When an O atom (neighbours In at 2.06 Å (which has 6 O), In at 2.09 Å (6 O), In at 2.16 Å (6 O); 3.84 Å from the defect) at an O vacancy holding one H (charge -1; as H on metal; the missing O was bonded to 1 In and 3 Zn; nearest metals In at 1.6 Å, Zn at 2.0 Å, Zn at 2.0 Å, Zn at 2.2 Å and Zn at 3.1 Å) in a-InGaZnO (In:Ga:Zn = 2:1:3) is calculated with HSE06 on r²SCAN geometries (remark: such values missed their lab check; a learned potential made the glass; it may ionize in a larger cell; metals trap two of the electrons, and in HSE06 such forms are almost never as stable as charge +1), the electric quadrupole coupling constant C_Q of the O-17 nucleus is 4.25 MHz and the EFG asymmetry parameter η is 0.83.

When Al diffusion along the Σ5(210)[001] STGB in fcc Ir is calculated with PBEsol (remark: the same calculation in r2SCAN missed its lab check), the energy of Al in the substitutional position above its ground-state configuration there is 0.00 eV, the relative energy of the substitutional Al–vacancy pair on Ir sites, referenced to the most stable Al state there is 1.42 eV and the energy of the Al interstitial/interstitialcy relative to the lowest-energy Al configuration there is 1.03 eV.

We ran PBEsol + harmonic transition-state theory on rescaled r²SCAN geometries and vibrations on C migration by the interstitial mechanism in Ag in Fm-3m (under 1 bar each of CH4 and H2, as if the solution stayed dilute and no compound formed) (remark: the same calculation in r2SCAN missed its lab check on diffusivities) and found that its log10 permeability in atoms/(m·s) at 100 °C is -46.5, its log10 permeability in atoms/(m·s) at 400 °C is -12.8 and its log10 permeability in atoms/(m·s) at 800 °C is 3.0.

We ran RPBE on rescaled r²SCAN geometries on one additional H atom incorporated in an amorphous Ti₄₂C₁₇N₄₁ matrix (averaged over supercells, no ZPE correction) (remark: not checked against measurements; for H in metallic glasses such barriers are mostly above the measured ones; a learned potential made the glass) and found that its per-atom permeation barrier relative to gaseous H₂ is 1.16 eV and its diffusion activation energy is 1.49 eV.

We ran PBEsol ΔSCF on r²SCAN+rVV10 geometries on an O atom (bonded to H and C; donating an H bond to F) of intact adsorbed HCOOH on F/a-HfO₂ at 6.7 F atoms nm⁻² (coverage = 0.84/nm2) (remark: its lab check passed, but had no case like this; one small patch, and a learned potential made the glass; the surface is metastable, as it has a lower form; at best metastable, as a reacted form is lower; a bond of the surface opens; less sure, as electrons probably drifted into a level that the hole pulls down) and found that its EB(O 1s) (adsorbate-free surface E_vac = 0, calibrated to one experimental line) is 539.87 eV and its O 1s BE shift from the substrate signal is 4.10 eV.

When the In self-interstitial in zinc-blende InP in #216 (total magnetic moment 1 μB for q = +2 and 0 μB for q = +1) is calculated with DD-r²SCAN (remark: such values missed their lab check), the PL FWHM (0 K, electron capture, initial charge +2) is 0.14 eV and the photoluminescence linewidth at 0 K for recombination of a valence-band hole with the defect in charge state +1 is 0.17 eV.

We ran LAK on r²SCAN geometries on an O atom (bonded to 2 In and 1 Zn at 1.96 to 2.18 Å) in amorphous oxide of In and Zn in the atomic ratio 2:1 (defect-free quenched configuration #8) (remark: such values missed their lab check; a learned potential made the glass) and found that its electric quadrupole coupling constant C_Q of the O-17 nucleus is -4.44 MHz.

We ran PBEsol ΔSCF on r²SCAN+rVV10 geometries on a surface Al atom (bonded to 3 N, and to N of the adsorbate; level with the adsorbate-free surface's top heavy atom; Al-N 1.80 to 1.89 Å, Al-adsorbate N 2.00 Å; one of 3 alike) beside reacted Ta(NMe2)5 (split into C8H24N4Ta (on Al and N) and C2H6N (on Al)) on clean AlN(10-10) surface (coverage = 0.59/nm2) (remark: its lab check passed, but had no case like this; its calibration, in a metal, may not carry over; other products may be lower) and found that its EB(Al 2p3/2) (adsorbate-free surface E_vac = 0, calibrated to one experimental line) is 77.61 eV.

We ran optB88-vdW//rev-vdW-DF2 on chd adsorbed on Mo(110) precovered with 8.0 Cl per nm² (1.12 nm² cell, chd: 1,3-cyclohexadiene) (remark: the same calculation in rev-vdW-DF2 missed its lab check on clean surfaces) and found that its adsorbate binding energy (negative = attractive) is -0.53 eV.

We ran r²SCAN on a vacancy of Al in zinc-blende AlAs in F-43m (net spin 2 μB at charge -1 and 1 μB at charge -2) (remark: the spin is unsure; such values missed their lab check) and found that its PL FWHM (0 K, electron capture, initial charge -1) is 0.12 eV and its photoluminescence linewidth at 0 K for recombination of a valence-band hole with the defect in charge state -2 is 0.11 eV.

We ran r²SCAN on a missing gallium atom with 2 added H near the interface of amorphous Al₂O₃ on amorphous InGaZnO₄ (depth in a-InGaZnO₄ = 2.2 Å, relative to interface 1) (remark: one site in one model; the glass itself may hold the carrier; the passivant doesn't stay bonded at the defect; includes a wider rearrangement of the stack; an unsure charge correction; the same calculation in HSE06 missed its lab check) and found that its (+5/+1) charge transition level above the VBM of amorphous InGaZnO₄ is 0.16 eV and its (+1/-1) charge transition level above the VBM of amorphous InGaZnO₄ is 0.59 eV.

When O on C's site next to O on C's site in C in Fd-3m (charge -1, spin 1/2, about Cs symmetry, nucleus: C with 4 C at 1.53 to 1.55 Å, 2.33 Å from the atom with the most spin, mean of 2 alike) is calculated with HSE06, the principal ¹³C hyperfine coupling constant of smallest magnitude is 39.1 MHz, the middle principal component of the carbon-13 HFC tensor (ordered by magnitude) is 39.4 MHz, the ¹³C hyperfine principal value Azz (largest in magnitude) is 51.4 MHz and the core-polarization contribution to the ¹³C isotropic hyperfine coupling constant is -3.21 MHz.

We ran r²SCAN+rVV10 on rev-vdW-DF2 geometries on an ordered monolayer of the alcohol C18H38O (R-OH → RO* + ½ H2, R = octadecyl) on Al(111) (clean surface) (remark: not checked against measurements; a thicker slab binds a little more weakly; a small difference, which magnifies errors) and found that its incremental reaction energy per added molecule (3.63 → 4.15 nm⁻², negative if exothermic) is -2.6 eV and its incremental reaction energy per added molecule (4.15 → 4.84 nm⁻², negative if exothermic) is -1.3 eV.

We ran RPBE ΔSCF on r²SCAN+rVV10 geometries on an N atom (in C9H24N3Ti; bonded to 2 C and Ti, and to Ti of the surface) of reacted Ti(NEtMe)4 (split into C9H24N3Ti (on Si and Ti) and C3H8N (on Ti)) on pristine (001) facet of C54-type TiSi₂ (coverage = 0.64/nm2) (remark: not checked against measurements; the thin slab distorts; the surface is metastable, as it has a lower form; other products may be lower) and found that its core-level N 1s binding-energy shift (relative to N bonded to 2 C and Ti in gaseous Ti(NEtMe)4, after adding the adsorbate-free surface's work function) is -0.61 eV.

We ran r²SCAN on a S atom occupying an O lattice site in zircon-type ZrSiO₄ (remark: this charge state isn't settled) and found that its net atomic charge of S from Bader analysis, defect charge state -2 is -1.11 e.

We ran r²SCAN+rVV10 on rev-vdW-DF2 geometries on an ordered monolayer of the amine C18H39N (R-NH2 → RNH2*, R = octadecyl) on bare Pd(111) (4.36 molecules per nm², 2 per cell) (remark: this kind of calculation missed its lab check; r2SCAN+rVV10's magnetism here may be an artefact; such changes were mostly too negative) and found that its ΔΦ is -2.98 eV.

When an O atom (bonded to C and Si) of intact adsorbed Si(OEt)4 on (-111)-oriented monoclinic ZrO₂ after surface hydroxylation (4.5 × 10¹⁴ OH/cm² in bridging sites) (coverage = 0.75/nm2) is calculated with r²SCAN on r²SCAN+rVV10 geometries (remark: a bond of the surface opens), the Bader charge on O in the ground state is -1.38 e, the atoms-in-molecules (AIM) charge on O with the core vacancy present and its charge counted is -0.79 e and the adsorbate Bader electron gain in the core-hole state (overstates charge transfer) is 0.14.

When the Nb_3 cluster on α-cristobalite SiO₂(101) (2.4 OSiMe3/nm², 2.4 OH/nm²) (energetically best arrangement flat on the substrate) is calculated with r²SCAN+rVV10 (remark: may include a change of the surface itself; an atom lies within the surface), the shortest Nb-Nb distance in the cluster is 2.40 Å, the min. distance to a surface hydrogen atom is 2.03 Å, the cluster charge by Bader (QTAIM) partitioning is 1.25 e, the net spin magnetisation of the cluster by Hirshfeld partitioning is 0.8 μ_B and the cluster adhesion energy referenced to the unrelaxed gas-phase cluster in its supported shape (positive means bound) is 2.24 eV.

When the reaction SiH3N(CH3)2* → SiH2N(CH3)2* + H* on Si-terminated IrSi(011) (axes b < a < c) precovered with 2.5 CH2CHCH2 per nm² (A = 1.57 nm²) is calculated with r²SCAN+rVV10//rev-vdW-DF2 (remark: the same calculation in rev-vdW-DF2 missed its lab check on clean surfaces' barriers; the layer rearranges into a higher form than its reference, and a lower one may exist; it may split as it lands), the activation energy from the adsorbed reactant is 0.15 eV.

When a Ga atom (bonded to 5 O; 3.44 Å from the defect) at an O vacancy (charge 0; the missing O was bonded to 3 Ga; nearest metals Ga at 1.5 Å, Ga at 1.5 Å, Ga at 2.0 Å, Ga at 3.2 Å and Zn at 3.3 Å) in amorphous oxide of Ga and Zn in the atomic ratio 5:1 is calculated with r²SCAN (remark: not checked against measurements; a learned potential made the glass; with the core hole its sign may differ), the initial-state ΔBE(Ga 1s) vs. the Ga mean in the defect-free film is -0.06 eV and the initial-state Ga 1s core-level shift (CLS) from the same atom's binding energy in the pristine structure is 0.07 eV.

We ran transition-state theory with Eckart tunneling on r²SCAN-D4//ωB97X-D3(BJ) on the gas-phase ligand exchange Cu(P(CH3)3)(acac) + Al(CH3)3 → Cu(P(CH3)3)(CH3) + Al(acac)(CH3)2 (acac: acetylacetonate) (remark: not checked against measurements; a far lower saddle may exist; overstated, as the saddle lies below the reactants) and found that its log10 of the high-pressure-limit rate constant (cm³ molecule⁻¹ s⁻¹) at 100 °C is -13.0, its log10 of the high-pressure-limit rate constant (cm³ molecule⁻¹ s⁻¹) at 200 °C is -13.8, its log10 of the high-pressure-limit rate constant (cm³ molecule⁻¹ s⁻¹) at 300 °C is -14.2 and its log10 of the high-pressure-limit rate constant (cm³ molecule⁻¹ s⁻¹) at 400 °C is -14.5.

When a Rh atom occupying a Ta lattice site in Ta₂C in #164 is calculated with RPBE on r²SCAN geometries (remark: not checked against measurements), the dissolution energy of Rh with elemental bulk Rh and Ta as reference states is 1.81 eV.

When amorphous In-Ga-Zn oxide (In:Ga:Zn = 1:4:1) (defect-free, quenched sample 4) is calculated with r²SCAN ΔSCF (remark: such values missed their lab check; a learned potential made the glass), the change in the mean O 1s − In 3d binding energy difference relative to crystalline In₂O₃ is 0.23 eV, the change in the mean core-level separation Eb(O 1s) − Eb(Ga 2p) compared with the β-Ga₂O₃ crystal is -0.22 eV and the change in the mean O 1s − Zn 2p binding energy difference relative to crystalline ZnO is -0.28 eV.

When an N atom (in C9H24N3Zr; bonded to 2 C and Zr; accepting an H bond from O; one of 3 alike) of the adsorbed product of the step O-H* + Zr(NEtMe)4 → O-Zr(NEtMe)3* + HNEtMe on La₂O₃(0001) (hexagonal, hydroxylated, 10.0 OH/nm²) (coverage = 0.83/nm2) is calculated with r²SCAN ΔSCF on r²SCAN+rVV10 geometries (remark: not checked against measurements; one of several forms of this termination; the surface is metastable, as it has a lower form; the product may have lower forms), the initial-state part of the N 1s shift (relative to N bonded to 2 C and Zr in gaseous Zr(NEtMe)4) is -0.76 eV.